Calculated properties

Q: What does PBEsol on r2SCAN+rVV10 geometries give for Al_Hf at the 180° domain wall on (010) in polar orthorhombic HfO2 (space group Pca2_1) (same tetragonal pattern either side, aligned polar layers, biaxial strain of +1% across the polar axis, charge state -1, defect position (0, 0, 0) relative to the non-polar parent cell, one defect per 53 Å² of wall) (remark: not checked against measurements; uncorrected for its images' field, which can attract the wall)?
A: The defect binding energy at the domain wall, where positive values favor binding is 0.496 eV and the absolute energy difference between the two domains is 0.000 eV.

Q: What does HSE06 on r2SCAN+rVV10 geometries give for Y_Hf at the 180° domain wall on (010) in polar orthorhombic HfO2 (space group Pca2_1) (with the tetragonal pattern reversed and the polar layers in register, which is locally Pbca, at -2% biaxial strain across the polar axis, charge -1, defect at (0, 0, 0) of the non-polar parent's cell, one defect per 52 Å² of wall) (remark: not checked against measurements; uncorrected for its images' field, which can attract the wall)?
A: The defect binding energy at the domain wall, where positive values favor binding is 0.036 eV and the absolute energy difference between the two domains is 0.001 eV.